Calculated properties

1. Ru2PtCuAl2 (Cmmm), neutral vacancy on the Al sublattice, 24 atoms/cell: r2SCAN+SOC density of states N(E) averaged over approximately EF ± 0.4 eV 0.885 states/eV per atom
2. PtTa2S4Se2 (C2/m): r2SCAN+D3(BJ) average bond length from Ta to its 7 closest atoms 2.536 Å
3. Rb2KAg3C6 (C2/m): TM hole effective mass (harmonic mean over directions) 1.019 mₑ, formation energy referenced to the P4/mmm phases of KAgC2 and RbAgC2 2.849 meV atom⁻¹
4. NbMoSe3Te (P-3m1), As replacing Se (site 3 of 3), substituted fraction x = 1/18: rVV10 density of states N(E) averaged over approximately EF ± 0.4 eV 0.605 states/eV per atom
5. BaAu2GaGe (P4/nmm): TM density of states N(E) averaged over approximately EF ± 0.2 eV 0.462 states/eV per atom
6. TiIr4Al5 (P4/mmm), (110) surface, 8.3 Å thick film: mBEEF density of states N(E) averaged over approximately EF ± 0.2 eV 0.496 states/eV per atom
7. InMnVF6 (P312), (11-20) surface, 11.0 Å thick film: HISS E_vac − E_CBM 2.98 eV
8. Sc3NbPd12 (P4/mmm): GGA-PBEsol density of states N(E) averaged over approximately EF ± 0.4 eV 0.454 states/eV per atom
9. HfSnGe2O8 (Imm2), (010) surface, 9.9 Å thick film: GGA-PBEsol E_vac − E_CBM 5.55 eV
10. NbPd2Al3 (P4/mmm), (101) surface, 11.3 Å thick film: DFT-LDA (remark: doubtful: it includes the strain energy of another functional's geometry) surface energy σ 2.19 J m⁻²
11. HfTeHI (R3m), free-standing 2D crystal, 1L: TASK (remark: doubtful) valence band maximum below the vacuum level 4.30 eV
12. Zr2Ti3N5 (Immm), (010) surface, 8.8 Å film: HISS calculated band gap 0.00 eV
13. Rb2Cu2ZrS4 (C2/m), (010) surface, 5.7 Å film: DFT-LDA valence band maximum below the vacuum level 3.34 eV
14. VTaNbC3 (P3m1): r2SCAN meta-GGA density of states N(E) averaged over approximately EF ± 0.4 eV 0.408 states/eV per atom
15. Ta4AlC3 (P63/mmc), W replacing Ta (3-fold site), W doping level: 12.5%: rSCAN density of states N(E) averaged over approximately EF ± 0.4 eV 0.332 states/eV per atom
16. IrCo2Cu2Al5 (C2/m), (010) surface, 8.0 Å thick film: r2SCAN meta-GGA surface energy σ 1.86 J m⁻²
17. V4CrMn3 (P4/mmm), Mo replacing Cr, substituted fraction x = 1/4: r2SCAN+rVV10 substitutional energy 0.17 eV
18. WTiMo2S8 (Imm2), neutral Ti-on-Mo antisite defect, 24 atoms per supercell, pure elements as reference: HSE06+D3(BJ) (remark: doubtful: it includes the strain energy of another functional's geometry) ΔEf -0.31 eV
19. BaPtAl2 (R3m), (11-20) surface, 8.7 Å thick film: rMS-RPBEl (remark: doubtful: it includes the strain energy of another functional's geometry) surface energy σ 0.78 J m⁻²
20. YLuZn2P2O2 (P2/m): vdW-DF2 (remark: doubtful: it includes the strain energy of another functional's geometry) E_f -1.97 eV/atom
21. In2Si2O7 (C2/m), Zr substituting for In, 1 in 8: r2SCAN+D3(BJ) substitutional energy -3.23 eV
22. CaZr3N4 (P63/mmc), Ti substituting for Zr (site 2 of 2), 1 in 18: r2SCAN+SOC (remark: doubtful: it includes the strain energy of another functional's geometry) substitutional energy 0.58 eV
23. Yb3Pd4 (R-3), neutral vacancy on the Pd sublattice (site 1 of 3), in the palladium-rich limit, using a cell of 28 atoms: SCAN+rVV10 (remark: doubtful: it includes the strain energy of another functional's geometry) ΔEf 1.47 eV
24. In2GaAl3P6 (Pm), Si replacing In (site 2 of 2), substituted fraction x = 1/4: r2SCAN+D3(BJ) substitutional energy 1.27 eV
25. enargite-type Cu3PS4, I replacing S (site 2 of 3), I doping level: 3.12%: HSE12 calculated widest gap in the density of states around EF 1.357 eV, calculated energy gap between occupied and unoccupied states 1.357 eV, total magnetic moment per cell 1 μ_B, largest atomic spin magnetic moment 0.235 μ_B
26. Hf2S3Se (P-3m1), free-standing 2D crystal, 1L: DFT-LDA E_vac − E_CBM 5.53 eV
27. RuPt2Ni2Al5 (P4mm): r2SCAN+rVV10 volume 13.0 Å³/atom
28. AlB2-type YSi2, Re replacing Y, Re doping level: 12.5%: HISS density of states N(E) averaged over approximately EF ± 0.4 eV 0.304 states/eV per atom
29. LaAuSb (P63/mmc), Bi replacing Sb, substituted fraction x = 1/12: PET-OMat-S (machine-learned potential) substitutional energy 0.52 eV
30. ζ′-Au5Sn, Rh replacing Sn, substituted fraction x = 1/4: GGA-PBEsol density of states N(E) averaged over approximately EF ± 0.4 eV 0.381 states/eV per atom
31. Ba4Rh2AuZn (P-6m2), (11-20) surface, 11.3 Å thick film: DFT-LDA density of states N(E) averaged over approximately EF ± 0.2 eV 0.626 states/eV per atom
32. triclinic CaGe2O5, W replacing Ge (site 2 of 3), substituted fraction x = 1/12: HSE06 hybrid DFT (remark: doubtful: two programs disagree under PBEsol) largest atomic spin magnetic moment 1.031 μ_B